Bi3SbTe6 (space group No. 160) was studied in r²SCAN+rVV10 (remark: no self-trapped carrier was found), where its electron self-trapping energy equals 0.00 eV and its energy gain from electron self-localization on a metal or metalloid atom equals 0.00 eV.
RbCuO (space group I4/mmm) was studied in r²SCAN (remark: no self-trapped carrier was found), where its electron self-trapping energy equals 0.00 eV.
HfZrO4 (space group Cmmm) was studied in r²SCAN, where its electron self-trapping energy equals 0.36 eV and its energy of the self-trapped electron level below the conduction band edge equals 1.26 eV.
Within r²SCAN, Y2O2Te (space group No. 139) (remark: no self-trapped carrier was found) is found to have an electron self-trapping energy of 0.00 eV and an energy gain from electron self-localization on a metal or metalloid atom of 0.00 eV.
Within r²SCAN, SnZrO4 (space group No. 13) is found to have an electron self-trapping energy of 0.28 eV and an energy of the self-trapped electron level below the conduction band edge of 1.45 eV.
BiAlB2O6 (space group No. 148) was studied in r²SCAN, where its electron self-trapping energy equals 1.07 eV and its energy of the self-trapped electron level below the conduction band edge equals 2.51 eV.
Within r²SCAN+rVV10, Sn2CaF6 (space group No. 2) is found to have an electron self-trapping energy of 0.63 eV and an energy of the self-trapped electron level below the conduction band edge of 1.91 eV.
SrBa2TeO6 (space group No. 148) was studied in r²SCAN, where its electron self-trapping energy equals 0.79 eV, its energy of the self-trapped electron level below the conduction band edge equals 2.34 eV and its energy gain from electron self-localization on a metal or metalloid atom equals 0.79 eV.
Within r²SCAN, HfGe2O6 (space group No. 60) (remark: no self-trapped carrier was found) is found to have an electron self-trapping energy of 0.00 eV and an energy gain from electron self-localization on a metal or metalloid atom of 0.00 eV.
beta-TaBiO4 was studied in r²SCAN (remark: no self-trapped carrier was found), where its electron self-trapping energy equals 0.00 eV.
TiGe2O6 (space group No. 136) was studied in r²SCAN, where its electron self-trapping energy equals 0.05 eV, its energy of the self-trapped electron level below the conduction band edge equals 0.63 eV and its Ti-site electron polaron level below the conduction band edge equals 0.63 eV.
cubic perovskite TiCaO3 was studied in r²SCAN (remark: no self-trapped carrier was found), where its electron self-trapping energy equals 0.00 eV.
Bi5NaO8 (space group No. 2) was studied in r²SCAN (remark: no self-trapped carrier was found), where its electron self-trapping energy equals 0.00 eV.
MgTeO4 (space group No. 14) was studied in r²SCAN (remark: no self-trapped carrier was found), where its electron self-trapping energy equals 0.00 eV.
rosiaite (PbSb2O6) was studied in r²SCAN (remark: no self-trapped carrier was found), where its electron self-trapping energy equals 0.00 eV and its energy gain from electron self-localization on a metal or metalloid atom equals 0.00 eV.
Ba3ScB3O9 (space group No. 148) was studied in r²SCAN, where its electron self-trapping energy equals 1.06 eV and its energy of the self-trapped electron level below the conduction band edge equals 2.38 eV.